Q: What does LDA give for Si:ZrO2, tetragonal P42/nmc, 12.5% cation-site substitution, dopants ordered into adjacent cation planes in turn perpendicular to the polar-phase c axis (stress-free, Zr28Si4O64 cell) (remark: not checked against measurements)?
A: The mean optical permittivity is 5.33.

Q: What does r²SCAN give for a Ga atom (bonded to 4 O; 3.51 Å from the defect) at an O vacancy holding one H (charge -1; as H on metal; the missing O was bonded to 1 Ga and 2 Zn; nearest metals Ga at 1.8 Å, Zn at 2.1 Å, Zn at 2.6 Å, In at 2.9 Å and Ga at 3.1 Å) in amorphous InGaZnO4 of low density (5.53 g/cm³) (remark: such values missed their lab check; a learned potential made the glass; the structure isn't a minimum in HSE06; it may ionize in a larger cell; metals trap two of the electrons, and in HSE06 such forms are almost never as stable as charge +1; includes a lasting rearrangement of the glass)?
A: The quadrupole coupling C_Q of ⁷¹Ga is -20.4 MHz and the field-gradient asymmetry η is 0.42.